Simulation summary

M-LiO8Ta3, (010) slab, terminated by 2 O, with 2 O and 2 Ta beneath, from the bulk band edges by HSE -> ionization energy 10.3 eV
HfO2, Fe migration by the interstitial mechanism, polar orthorhombic, charge 0, unpaired electrons: 2 by CCSD(T) embedded in RPA+ (remark: The program warned of embedding_open_shell_cut; this method missed its lab check) -> diffusion barrier along [0 0 1] 1.57 eV
Te4Zr5 (space group No. 87), dilute solid solution of iridium by r²SCAN (remark: it replaces Te; with a chemical potential of -2.06 eV for the replaced atom) -> enthalpy of solution from the pure element 0.07 eV
Te3Zr2 (space group No. 148), (2-1-13) slab, terminated by Te (out of Zr3Te2), with Zr beneath by r²SCAN+rVV10 -> work function φ 4.5 eV
rutile O2Sn, (101) slab, O-terminated, with Sn beneath by r²SCAN -> E − E_VBM of occupied surface states 0.26 eV, onset of empty surface states below the bulk CB edge 0.17 eV, tensile surface stress τ averaged over in-plane directions 2.9 N/m
3C-CSi (space group No. 216), Si-vacancy-assisted migration of Si-site Se, q = +1, unpaired electrons: 1 by HSE -> E_mig for 3D diffusion 6.56 eV, highest transition state energy for dopant hopping 6.26 eV
SrBi2O4 (space group C2/m), (60-1) surface, ending in Bi over O (out of 4 O), half a plane of O, Bi, Sr, Bi, half a plane of O, 3 O (out of 4 O), Bi and Sr by r²SCAN+rVV10 -> surface energy per unit area 0.4 J/m2
O7Ti2Tm2 (space group No. 227), point defect Ti_i, in the growth that favours it most by r²SCAN with HSE06 band edges -> formation energy at the VBM for charge state -3 14.59 eV, formation energy at the VBM for charge state -4 18.23 eV
BeTe4Zn3 (space group No. 121), self-localized electron by r²SCAN+rVV10 (remark: no self-trapped carrier was found) -> self-trapping energy 0.00 eV
YSc2N3 (space group P-3m1), self-trapped hole by r²SCAN (remark: no self-trapped carrier was found) -> self-trapping energy 0.00 eV
LaMnN2 (space group No. 59), (100) slab, LaMnN2-terminated, with LaMnN2 beneath, from the bulk band edges by r²SCAN -> CBM depth below vacuum 2.4 eV
O12SeY6 (space group No. 148), point defect V_O, site 18f at 0.04 0.18 0.89 by DD-RSH-CAM (remark: further charges may be stable) -> (2+/0) transition level above the valence band 2.99 eV, (2+/0) transition level below the conduction band 2.44 eV
BiIO4 (space group No. 29), point defect V_O, site 4a at 0.12 0.22 0.39 by DD-RSH-CAM (remark: further charges may be stable) -> (2+/0) transition level above the valence band 2.09 eV, (2+/0) transition level below the conduction band 2.13 eV
LuO4Ta (space group No. 88), point defect Ta_Lu, in the growth that favours it most by r²SCAN with HSE06 band edges (remark: further charges may be stable) -> formation energy at the VBM for charge state +2 -7.39 eV, formation energy at the VBM for charge state +1 -2.96 eV, formation energy at the VBM for charge state 0 2.09 eV
Se2TeZn3 (space group No. 9), point defect H_i by r²SCAN+rVV10 with HSE06 band edges -> (+/-) transition level above the valence band 1.25 eV, (+/-) transition level below the conduction band 1.02 eV
Mg2Te3Zn (space group No. 9), (010) slab, MgZnTe2-terminated, with MgTe beneath by r²SCAN+rVV10 -> surface energy per unit area 0.4 J/m2
KO13P4Ta (space group No. 19), hole self-trapping by r²SCAN -> self-trapping energy 1.39 eV, level position above the VBM 2.88 eV, strain energy of the distorted lattice 1.49 eV, migration barrier 0.67 eV
O5Sc2Ti (space group No. 36), (100) slab, O5Sc2Ti-terminated, with O5Sc2Ti beneath, from the bulk band edges by r²SCAN -> CBM depth below vacuum 2.8 eV
AgCu2NbSe4 (space group P-42m) by r²SCAN+rVV10 with HSE06 band edges (remark: only lower bounds) -> p-type pinning energy E_pin(p) − E_VBM 0.02 eV, n-type pinning energy below the conduction band minimum 0.64 eV
MgMo3S4 (space group No. 2), point defect Br_S, site 2i at 0.21 0.67 0.2 by r²SCAN with HSE06 band edges -> (+/0) donor level above the valence band 1.86 eV, (+/0) donor level below the conduction band 0.03 eV
NaPZn (space group No. 129), point defect Li_Zn by HSE -> (0/-) acceptor level above the valence band 0.04 eV, (0/-) acceptor level below the conduction band 1.73 eV
trigonal C5V6, (0001) slab, terminated by half a layer of C, with 3 V beneath by r²SCAN -> outward relaxation of surface C atoms relative to the slab center -0.16 Å
Heusler Pd2SbY, (100) slab, terminated by half a layer of Pd, with YSb beneath by r²SCAN -> surface energy per unit area 1.0 J/m2
forsterite (Mg2O4Si) (space group No. 62), point defect O_i by r²SCAN with HSE06 band edges (remark: further charges may be stable) -> free-to-bound emission linewidth at 300 K (hole capture in charge state -2) 0.78 eV